First-principles data

At the r2SCAN meta-GGA level, zinc silicon nitride [I-42d] (remark: without LO-TO splitting) shows a highest optical phonon frequency at Γ of 894 cm⁻¹.
At the PET-OMat-S (machine-learned potential) level, VTiSiC3 [P3m1] (remark: without LO-TO splitting) shows a highest optical phonon frequency at Γ of 763 cm⁻¹.
At the r2SCAN meta-GGA level, ZrPtZn [P-62m] (cell parameters taken from ZrPtAl) (remark: doubtful: it relaxed to a cell whose proportions differ from the given one's by over 8%; without LO-TO splitting) shows a highest optical phonon frequency at Γ of 199 cm⁻¹.
At the r2SCAN meta-GGA level, Sr2TiSnO6 [C2/m] (remark: without LO-TO splitting) shows a highest optical phonon frequency at Γ of 804 cm⁻¹.
At the HSE06 hybrid DFT level, TaPt2 [Cmcm] (+4.5% shear strain between [001] and [100]) (remark: without LO-TO splitting) shows a highest optical phonon frequency at Γ of 185 cm⁻¹.
According to GGA-PBEsol, Mg5PdZn [P4/mmm] (remark: without LO-TO splitting) has a highest optical phonon frequency at Γ of 292 cm⁻¹.
According to PET-OMat-S (machine-learned potential), Sn5S2Te3 [Cm] (remark: without LO-TO splitting) has a highest optical phonon frequency at Γ of 209 cm⁻¹.
At the PET-MAD-S 1.6 (machine-learned potential) level, Zr2Sb2S [I4/mmm] (remark: doubtful: it relaxed to a cell whose proportions differ from the given one's by over 8%; without LO-TO splitting) shows a highest optical phonon frequency at Γ of 418 cm⁻¹.
At the r2SCAN meta-GGA level, CdHg5Te6 [P3m1] (remark: without LO-TO splitting) shows a highest optical phonon frequency at Γ of 146 cm⁻¹.
At the r2SCAN meta-GGA level, Y4AsBiSb2 [Cmmm] (-2.4% biaxial strain parallel to (001)) (remark: without LO-TO splitting) shows a highest optical phonon frequency at Γ of 203 cm⁻¹.
At the r2SCAN meta-GGA level, 4H-silver [P63/mmc] (remark: without LO-TO splitting) shows a highest optical phonon frequency at Γ of 168 cm⁻¹.
At the PET-OMat-S (machine-learned potential) level, Nb5VC6 [P-3m1] (remark: without LO-TO splitting) shows a highest optical phonon frequency at Γ of 632 cm⁻¹.